Simulation summary

According to PBEsol, NiSi₂ (I4/mcm) has a formation energy of -0.34 eV per atom. Measurements on NiSi2 (CaF2 type, Fm-3m) find a formation enthalpy of -20.7 kcal/mol.